First-principles data

Mo_Si in TaSi2(10-12) (Si termination, depth 4.2 Å); r²SCAN+rVV10 on rescaled rev-vdW-DF2 geometries (remark: the same calculation in rev-vdW-DF2 missed its lab check on pure metals); E_sub (Mo replacing Si, solid Mo and Si as references) 2.23 eV
a-InGaZnO4 at a low density of 5.24 g/cm³, O atom (bonded to 1 In, 2 Ga and 1 Zn at 1.83 to 2.65 Å), quenched, defect-free, sample ID 8; HSE06 on r²SCAN geometries (remark: such values missed their lab check; a learned potential made the glass); oxygen-17 quadrupolar coupling C_Q -3.49 MHz
the gas-phase reaction Mo(NEt2)5 → Mo(NEt2)4 + NEt2; a collision-limit estimate on ωB97M(2)//PBE0-D3(BJ) (remark: not checked against measurements); log10 of an upper bound on the high-pressure rate constant in s⁻¹ at 200 °C 9.8; log10 of an upper bound on the high-pressure rate constant in s⁻¹ at 300 °C 11.5; log10 of an upper bound on the high-pressure rate constant in s⁻¹ at 400 °C 12.7
FCC Cu symmetric tilt grain boundary (Σ29, tilt axis [001], plane (730)); RPBE (remark: not checked against measurements); interfacial work of separation 1.93 J/m²
gas-phase dissociation Ti(NH2)2(NMe2)2⁺ → Ti(NH2)(NMe2)2⁺ + NH2; ωB97M-V//ωB97X-D3(BJ) (remark: not checked against measurements); fragmentation energy at 0 K 2.62 eV
chlorinated monoclinic HfO2(-111), with 9.2 Cl per nm², reaction Hf* + 4 Cl* + 2 NH3(g) → Hf vacancy + HfCl4(NH3)2(g) at a top Hf atom (originally bonded to 4 O and 3 Cl), 1.31 nm² cell; RPBE//r²SCAN+rVV10 (remark: not checked against measurements; includes the strain of a crowded layer; may include a rearrangement of the surface); net reaction energy per atom removed -3.62 eV
2H-MoS2 (P63/mmc, no. 194), rhenium-for-molybdenum substitution (Re_Mo); HSE06; emission FWHM at 300 K for hole capture in charge state 0 0.25 eV
α-AlF3(11-20), reaction AlCl* + F* + SiCl4(g) → AlCl2* + SiFCl3(g) at a top Al atom (originally bonded to 5 F), 1.39 nm² cell; rev-vdW-DF2//r²SCAN+rVV10 (remark: not checked against measurements; a state may be metastable); energy of reaction for ligand uptake 0.29 eV
Si-I, substitutional ruthenium dopant (Ru_Si), minimum-energy configuration at every charge state; r2SCAN; triply degenerate eigenvalue of the elastic dipole tensor (q = 0, > 0 for dilatation of the crystal) -1.7 eV
hexagonal SiC (P63mc, no. 186), I3 (T2) fault on the (0001) plane; LDA on r²SCAN geometries (remark: not checked against measurements); planar fault energy -53.3 mJ/m²
gas-phase reaction MoCl5(NCO) → MoCl5 + NCO; PBE0-D3(BJ); length of the Mo-N bond to the dissociating ligand before dissociation 1.920 Å; Σ(Wiberg-Mayer bond orders) to the leaving ligand 0.93; k_rel (relaxed force constant) of the bond undergoing dissociation 328 N/m; net charge on the dissociating ligand in the undissociated reactant from Bader analysis -0.39 e; electronic dissociation energy to frozen fragments 269 kJ/mol
lone Au atom on a substrate-free pristine 1H-WS2 single layer; rev-vdW-DF2 on r²SCAN+rVV10 geometries (remark: not checked against measurements); energy barrier for passing through the monolayer from the landing site 7.22 eV